Simulation summary

| Crystal | Space group | System | Method | Remark | Result |
|---|---|---|---|---|---|
| bixbyite Y$_2$O$_3$ | - | Cu$_\text{Y}$ defect, charge +1, spin 1/2, on the Y site with 6 O at a mean 2.28 Å, about C1 symmetry, nucleus: Cu with 4 O at 1.86 to 1.91 Å, part of the defect, 3.23 Å from the atom with the most spin | r²SCAN on HSE06 geometries | not checked against measurements | quadrupole coupling eQVzz/h of ⁶³Cu 84.2 MHz |
| aqueous ligand exchange [Mo(H$_2$O)$_6$]³⁺ + C$_6$H$_4$O$_2$²⁻ → [Mo(C$_6$H$_4$O$_2$)(H$_2$O)$_4$]⁺ + 2 H$_2$O | - | ligand, in any protonation state: catecholate | PBE0-D3(BJ)/SMD//B3LYP-D4 with 12 explicit outer waters | the same calculation in ωB97M-V/SMD missed its lab check; the method's mean absolute error on like measurements is 3.3 log units | log10 of the binding constant at 25 °C 23.3 |
| hexagonal Hf | P6$_3$/mmc, hexagonal | Cr hopping between interstitial positions | optB86b-vdW on r²SCAN geometries | not checked against measurements | solution energy at the highest saddle (against bulk Cr) 2.69 eV |
| amorphous In-Zn oxide (In:Zn = 5:1) | - | In atom (neighbours O at 2.07, 2.08, 2.12, 2.19 and 2.28 Å; nearest metal In at 3.18 Å; 2.79 Å from the defect) at interstitial H (charge +1; as a hydroxyl; nearest metals In at 2.4 Å, In at 2.6 Å, Zn at 2.8 Å, In at 2.8 Å and In at 2.8 Å) | HSE06 on r²SCAN geometries | such values missed their lab check, which had only other elements; a learned potential made the glass; the sign means little, as η is near 1 | quadrupole coupling C_Q of ¹¹⁵In 135 MHz; field-gradient asymmetry η 0.97 |
| amorphous InGaZnO_x (In/Ga/Zn molar ratio 10/1/1) | - | In atom (with a share of the trapped electrons; neighbours O at 2.07, 2.14, 2.15 and 2.15 Å; nearest metal In at 2.95 Å; 4.33 Å from the defect) at interstitial H (charge -1; as a hydroxyl; nearest metals In at 2.4 Å, In at 2.5 Å, In at 2.7 Å, In at 2.9 Å and Ga at 3.2 Å) | r²SCAN | a learned potential made the glass; it may ionize in a larger cell; metals trap two of the electrons, and in HSE06 such forms are almost never as stable as charge +1; includes a lasting rearrangement of the glass | gain of s electrons in the atom's sphere (relative to the same atom without the defect) 0.05 |
| fluorinated α-Al$_2$O$_3$(0001), θ(F) = 10.2 nm⁻² | - | reaction AlCl* + 2 F* → Al vacancy + AlF2Cl(g) at a top Al atom (originally bonded to 3 F and 3 O), surface: rebuilt, cell area: 1.37 nm² | HSE06-D3(BJ)//r²SCAN+rVV10 | not checked against measurements; the surface has many rebuilt forms, and lower ones may exist | desorption energy of the etch product 4.85 eV |
| vitreous GeS$_2$ | - | reaction S-S + HBr → S-Br + H-S of one molecule with one S-S bond, at one 2.06 Å bond picked for a low transition state, with the attacked S bonded to 1 S and 1 Ge, and the leaving S to 2 S at an angle of 107° to the bond, at the transition state | r²SCAN+rVV10 | a learned potential made the glass; the highest of 3 saddles; a higher saddle may lie on the way | imaginary wavenumber with the rest of the glass held still 413 cm-1; distance from the attacked S to the leaving S 2.08 Å; distance from the attacked S to the molecule's Br 3.64 Å; distance from the molecule's Br to the transferred H 2.35 Å; distance from the leaving S to the transferred H 1.39 Å |
| bare GaN(10-10) | - | Hf atom (bonded to 4 Cl, and to 2 N of the surface) of intact adsorbed HfCl4, coverage 1.01 per nm² | PBEsol ΔSCF on r²SCAN+rVV10 geometries | its lab check passed, but had no case like this; its calibration, in a metal, may not carry over; less sure, as electrons probably drifted into a level that the hole pulls down; less sure for a transition metal in a compound | core-level Hf 4f7/2 binding energy (from the vacuum level of the adsorbate-free surface, calibrated to one measured line) 21.90 eV |
| aqueous-phase rupture of the Si–H bond of Si(OH)$_3$-H by the HF$_2$⁻ anion, with the NH$_4$⁺ cation | - | associative mechanism, 3 additional explicit waters, preformed etchant complex at 1 mol/L | LC-ωPBE-D3(BJ)/SMD//B3LYP-D4 | this method missed its lab check | Gibbs energy of the reactant complex relative to the separated reactants (25 °C) 10.1 kJ/mol; Gibbs energy of the first transition state relative to the separated reactants (Si-F forms, 25 °C) 56.1 kJ/mol; Gibbs energy of the intermediate relative to the separated reactants (adduct, 25 °C) 30.5 kJ/mol; Gibbs energy of the second transition state relative to the separated reactants (Si-H breaks and H transfer, 25 °C) 67.7 kJ/mol; Gibbs energy of the product complex relative to the separated reactants (25 °C) -75.1 kJ/mol |
| the gas-phase dissociative ionization e⁻ + GeH3(NHtBu) → GeH2(NHtBu) + H⁺ + 2 e⁻ | - | - | CCSD(T)//ωB97X-D3(BJ) | not checked against measurements | thermochemical threshold energy at 0 K 17.04 eV |
| MoO2Cl2 adsorbed on Mo(321) precovered with 5.4 Al per nm² | - | 1.11 nm² cell | rev-vdW-DF2 | it may split as it lands | longest Mo-O bond length within the adsorbate 2.09 Å |
| gas-phase dissociation Zr(NMe2)3(O2CH)⁻ → Zr(NMe2)2(O2CH) + NMe2⁻ | - | - | ωB97M-V//ωB97X-D3(BJ) | not checked against measurements; the ion is at best metastable | dissociation energy at 0 K 3.15 eV |
| AlN (wurtzite), Mg content 16.7% and Si content 16.7% of cation sites | - | (0001) film, +1% biaxial strain, Al$_{32}$Mg$_8$Si$_8$N$_{48}$ SQS cell, homogeneous polarization switching via the h-BN-like structure | GGA-PBEsol | the same calculation in r2SCAN+rVV10 missed its lab check; real films switch at far lower fields | intrinsic coercive field from the path's steepest slope (forward) 31.9 MV/cm; intrinsic coercive field from the path's steepest slope (backward) 32.0 MV/cm |
| gas-phase oxidative addition WCp2 + GeH4 → WH(GeH3)Cp2 | - | - | PBE0-D3(BJ)//ωB97X-D3(BJ) | the same calculation in ωB97M-V missed its lab check on activation energies; spin-contaminated; strong spin-orbit coupling is left out | activation enthalpy at 298 K (from separated reactants, singlet path) 19.0 kJ/mol |
| an extra Ru atom in amorphous ZrSiO4 | - | charge +1, mean over cells | r²SCAN+rVV10 on r²SCAN geometries | not checked against measurements; a learned potential made the glass; an electronic state is unsure | barrier to migrate 10 Å from its lowest site 1.67 eV |
| rutile TiO$_2$ | P4$_2$/mnm, tetragonal | As$_\text{O}$ defect | r²SCAN with HSE06 band edges | an unsure finite-size correction; the host's gap is unsure; this method missed its lab check | transition level above valence band (+7/+5) 1.46 eV; transition level below conduction band (+7/+5) 1.92 eV |
| amorphous InGaZnO_x (In/Ga/Zn molar ratio 1/2/1) | - | nearest metal to an H on metal at an O vacancy holding two H (charge +2) | HSE06 ΔSCF on r²SCAN geometries | not checked against measurements; a learned potential made the glass; without the cell's charged background, about 0.2 eV higher per unit of positive charge; some sites include a lasting rearrangement of the glass | core-level Ga 2p binding-energy shift (relative to its element's mean in the defect-free film, mean over 4 sites where that is Ga) 0.03 eV; core-level Ga 2p binding-energy shift (relative to its element's mean in the defect-free film, lowest of 4 sites where that is Ga) -0.23 eV; core-level Ga 2p binding-energy shift (relative to its element's mean in the defect-free film, highest of 4 sites where that is Ga) 0.16 eV |
| Cl_O in a-InGaZnO$_4$ (cooling rate 3 K/ps) | - | - | HSE | a learned potential made the glass; not checked against measurements; some of the neutral vacancies are shallow in r2SCAN, and may ionise in a larger cell | standard deviation over sites of the Fermi level, counted upwards from the conduction band minimum, at which the ion takes two electrons and parts into a neutral O vacancy and a distant ion (charge +1) 0.23 eV |
| bare Rh(111) | - | band of the symmetric Rh-C stretch of CH2 bonded to C and two Rh (mixed with the skeletal bend at CH2 bonded to C and two Rh; skeletal bend at Rh bonded to C and 9 Rh; one mode per cell) at the reacting site before the step Et* + H* → C2H6 (earlier: C2H6 dissociates at a bond to H), 1.0 nm² cell | rev-vdW-DF2 | such values missed their lab check in r2SCAN+rVV10 | harmonic wavenumber 406 cm-1 |
| formation of Ir(SiClF2)Cl2 from IrCl3 and SiF2 via gas-phase insertion | - | - | r²SCAN-D4//ωB97X-D3(BJ) | the same calculation in ωB97M-V missed its lab check on transition metals' reaction enthalpies; strong spin-orbit coupling is left out | reaction enthalpy at 298 K -334.5 kJ/mol |
| gaseous SiMe3(NMe2) | - | name: (dimethylamino)trimethylsilane (DMATMS) | binary-encounter-Bethe (BEB) theory on G0W0 levels//ωB97X-D3(BJ) | not checked against measurements | total electron-impact ionization cross section at 10 eV 0.274 Å²; total electron-impact ionization cross section at 12 eV 0.862 Å²; total electron-impact ionization cross section at 15 eV 2.86 Å²; total electron-impact ionization cross section at 20 eV 7.98 Å²; total electron-impact ionization cross section at 30 eV 15.2 Å²; total electron-impact ionization cross section at 50 eV 20.8 Å² |
| near-interface V_Ga at SiO$_2$/GaN(1$\bar{1}$00) | - | 6.3 Å into the GaN from interface 1, at a site bonded to 4 N, Fermi level at the VBM of GaN, against α-Ga | r²SCAN | one site in one model; a broken-symmetry spin state; not checked against measurements | formation energy (charge +1) 7.33 eV |
| gaseous BiF4 | - | name: bismuth tetrafluoride | binary-encounter-Bethe (BEB) theory on G0W0 levels//ωB97X-D3(BJ) | this method missed its lab check | peak total electron-impact ionization cross section 8.46 Å² |
| 4H-SiC | - | Ag$_\text{Si}$ defect, 4H polytype, charge -2, spin 1/2, on the hexagonal site of Si, about C1 symmetry, nucleus: C with 4 Si at 1.87 to 1.90 Å, 2.91 Å from the atom with the most spin | DD-PBE0 on HSE06 geometries | - | isotropic ¹³C hyperfine coupling a 12.0 MHz; axial ¹³C hyperfine coupling b (A∥ = a + 2b) 5.70 MHz; net spin on the atom (in its Voronoi cell) 0.048 electrons |